Calculated properties

lithium hexathiohypodiphosphate (P-3m1), S-site vacancy (V_S), Wyckoff position 6i (0.44, 0.56, 0.75), at the chemical potential limit that most favours the defect by r²SCAN with HSE06 band edges (remark: further charges may be stable) → energy of defect formation with the Fermi level at the gap centre 0.56 eV
calcium aluminum phosphide (Ca3AlP3) (Pnma), substitutional Mg on the Al site (Mg_Al), under the most favorable growth conditions for the defect by r²SCAN with HSE06 band edges (remark: further charges may be stable) → formation energy in the +1 charge state with the Fermi level at the valence band maximum 1.02 eV, formation energy in the 0 charge state with the Fermi level at the valence band maximum 0.72 eV, formation energy in the -1 charge state with the Fermi level at the valence band maximum 0.97 eV
rubidium lithium hafnium sulfide (RbLiHfS3) (Cmcm), Rb-site vacancy (V_Rb), under the most favorable growth conditions for the defect by r²SCAN with HSE06 band edges (remark: further charges may be stable) → energy of defect formation with the Fermi level at the gap centre 0.55 eV
aragonite-type lead carbonate, substitutional N on the O site (N_O), Wyckoff site 4c, atomic coordinates 0.1, 0.25, 0.59 by HSE → (+1/0) CTL above the VBM 0.70 eV, (+1/0) CTL below the CBM 3.92 eV, (0/-1) CTL above the VBM 1.81 eV, (0/-1) CTL below the CBM 2.82 eV
diamond (carbon), interstitial C neighboring an Al substitutional (C_i–Al_C) by HSE (remark: the host may rearrange around Al_C–C_i(-3)) → binding energy for n-type limit, EF = Ec (positive means attraction) 2.26 eV
barium calcium vanadium oxide (BaCa2V2O8) (R-3), (0001) surface plane, outermost layer Ca, subsurface 3 O by r²SCAN → Δz of surface Ca (positive away from the slab center) -0.31 Å
scandium indium oxide (Sc4In2O9) (P-3c1), substitutional Sn on the In site (Sn_In) by r²SCAN with HSE06 band edges → number of unpaired spins in charge state +1 0.00, number of unpaired spins in charge state 0 1, number of unpaired spins in charge state -1 0.00
6H-perovskite MgBa3Sb2O9, Sb-site vacancy (V_Sb) by DD-RSH-CAM → (-2/-4) CTL above the VBM 3.80 eV, (-2/-4) CTL below the CBM 2.65 eV, (-4/-5) CTL above the VBM 4.15 eV, (-4/-5) CTL below the CBM 2.30 eV